Crystal; Symmetry; Case; Theory; Calculated E_gap [eV]; expt.
Cd2Sb2O7; Fd-3m; -; GGA-PBEsol; 0.54; -
tetragonal InGa₂P₃; I4̄m2, #119; under uniaxial strain of -3.6% in the [100] direction; rVV10; 0.89; -
monoclinic BaLaBiI₈; C2, #5; -; PBEsol0; 2.48; -
diamond cubic silicon; Fd3̄m, #227; -; DFT-LDA; 0.48; band gap = 1.17 eV (diamond)
IrMoO5; Pmma; +1.2% shear strain between [001] and [010]; r²SCAN; 0.00; -
trigonal Hg₂Zn₂S₃Se; P3m1, #156; -; HSE06@PBE; 1.17; -
InGaSSe; -; isolated sheet, +0.5% in-plane biaxial strain; PBE0@PBE; 3.04; -
trigonal ScInN₂; P3m1, #156; -; PBE0; 3.11; -
SnGeO4; Cmmm; +1.2% uniaxial strain along [010]; DFT-LDA; 0.87; -
Sn3ZnO4; Fmm2; -; B3LYP; 2.43; -
trigonal TiSn₃S₇Se; P3m1, #156; -; LDA (VWN); 0.00; -
tetragonal SrAl₂SnO₆; P4/mmm, #123; -; GGA-PBE; 0.00; -